Simulation summary

| compound | space group | system | theory | remark | surface energy σ [J/m²] |
|---|---|---|---|---|---|
| CO2 | P3121 | (0001) surface, 6.1 Å film | r2SCAN meta-GGA | doubtful: it includes the strain energy of another functional's geometry | -0.80 |
| rock-salt BaSe | Fm-3m | (001) surface, 16.4 Å film | LDA (VWN) | doubtful: it includes the strain energy of another functional's geometry | 0.40 |
| TaMo | Cmmm | (010) face, 14.0 Å film | DFT-LDA | doubtful: it includes the strain energy of another functional's geometry | 3.06 |
| Na4IrO4 | I4/m | (001) face, 9.4 Å film | MACE-MPA-0+D3(BJ) (machine-learned potential) | - | 0.80 |
| L12-ordered Au3Cu | - | (111) face, 9.2 Å film | GGA-PBE | doubtful: it includes the strain energy of another functional's geometry | 0.77 |
| RuCo5 | P2/m | (001) surface, 12.4 Å film | PET-OMat-S (machine-learned potential) | - | 2.18 |
| WGeSi | I4mm | (110) face, 9.3 Å film | PET-OMat-S (machine-learned potential) | - | 1.72 |
| PbSiGe2 | R3m | (11-20) face, 8.5 Å film | GGA-PBE | - | 0.57 |
| WMo2 | Fmmm | (001) face, 6.7 Å film | PW91 | - | 2.98 |
| GdScSi2 | Amm2 | (010) face, 8.3 Å film | PET-OMat-S (machine-learned potential) | - | 1.35 |
| SrCu2Sb2 | P4/nmm | (100) surface, 9.0 Å film | GGA-PBEsol | - | 0.71 |
| Ga2Al3Sb5 | Cm | (11-20) face, 8.7 Å film | DFT-LDA | doubtful: it includes the strain energy of another functional's geometry | 0.68 |